DFT-PBEsol gives a (10-10)-cut slab of AuCuSn<sub>2</sub> (about 7 Å thick) a workfunction of 4.3 eV.
RPBE predicts that the (010) surface of ordered NbAs<sub>0.5</sub>P<sub>0.5</sub> (space group Imm2) (5.1 Å film) has a workfunction of 4.3 eV.
rev-vdW-DF2 gives a freestanding sheet of PbSiCSn (space group Pmm2) (1 layer) (remark: doubtful) a workfunction of 4.5 eV.
r2SCAN+D3(BJ) gives the (110) surface of β-brass (CuZn) (space group Pm-3m) (6.3 Å film) a workfunction of 4.7 eV.
DFT-PBEsol predicts that the (10-10) surface of WN (space group P63/mmc) (9.8 Å film) has a workfunction of 4.9 eV. As measured, WN (phase not stated) has a work function of 5 eV.
DFT-r2SCAN predicts that the (100) surface of SrPd<sub>2</sub>As<sub>2</sub> (space group I4/mmm) (6.5 Å film) has a workfunction of 3.9 eV.
vdW-DF-cx gives the (111) surface of Al<sub>2</sub>Ti (space group Fm-3m) (10.7 Å film) (remark: doubtful: the cells may differ in a second way, such as a distortion that only some of them made, so their differences needn't come from the stated change) a workfunction of 2.9 eV.
optB88-vdW predicts that the (001) surface of IrPd2NiGe2 (space group P-4m2) (6.4 Å film) has a workfunction of 4.8 eV.
DFT-PBE gives the (010) surface of Ag<sub>2</sub>ZnSnO<sub>4</sub> (space group C2/m) (4.8 Å film) a workfunction of 5.2 eV.
PBE+D3(BJ) gives a sheet of WMoTe4 (space group Pmn21) (4 layers) a workfunction of 4.4 eV.
DFT-PBE predicts that the (10-10) surface of WCu<sub>5</sub> (space group P6<sub>3</sub>22) (3.9 Å film) has a workfunction of 4.1 eV.
DFT (LDA) gives the (001) surface of Co<sub>4</sub>Cu (space group Immm) (6.1 Å film) a workfunction of 4.9 eV.